{"formula": "Pd₂EuLaAs₂", "sg": "P3̄m1, No. 164", "xc": "r²SCAN", "centre of gravity of the occupied Eu 4f states with respect to the Fermi energy [eV]": -0.33, "4d-projected electron count per Pd site in the occupied bands": 9.3, "centre of gravity of the occupied Pd 4d states with respect to the Fermi energy [eV]": -3.05, "4s-projected electron count per As site in the occupied bands": 1.5, "centre of gravity of the occupied As 4s states with respect to the Fermi energy [eV]": -10.96, "4p-projected electron count per As site in the occupied bands": 3.8}
{"formula": "C₁₂H₁₆Cl₄N₂Pd", "sg": "C2/m, No. 12", "xc": "r²SCAN+rVV10", "2p-projected electron count per C site in the occupied bands": 2.8, "DOS-weighted average of E − E_VBM over occupied C 2p states [eV]": -5.44, "3p-projected electron count per Cl site in the occupied bands": 5.5, "DOS-weighted average of E − E_VBM over occupied Cl 3p states [eV]": -2.00}
{"formula": "PuMgKCl₆", "sg": "P3̄1c, No. 163", "xc": "HSE06", "calculated energy band gap [eV]": 3.62}
{"formula": "MnICl₃", "sg": "P2₁/c, No. 14", "xc": "r²SCAN+U+rVV10", "formation energy from the elements [eV/atom]": -0.96}